Task: estimate the HISS+SOC result for Sc2Te2S (space group C2/c, No. 15).
Answer: energy of mixing from Sc2S3 and Sc2Te3 in the C2/c structure 68.79 meV/atom